Simulation summary

At the r2SCAN level, an In atom (bonded to 6 O; 3.67 Å from the defect) at an O vacancy (charge +2; the missing O was bonded to 1 In and 2 Ga; nearest metals Ga at 2.2 Å, In at 2.5 Å, Ga at 2.7 Å, Ga at 3.2 Å and In at 3.7 Å) in InGaZnO4 (amorphous, quench rate = 3 K/ps) (remark: not checked against measurements; a learned potential made the glass; includes a lasting rearrangement of the glass; without the cell's charged background, about 0.2 eV higher per unit of positive charge; with the core hole its sign may differ) shows an initial-state In 1s core-level shift (CLS) from the mean In binding energy in the defect-free film of 0.09 eV and an In 1s binding energy shift without final-state effects, relative to the same atom in the absence of the defect of -0.05 eV.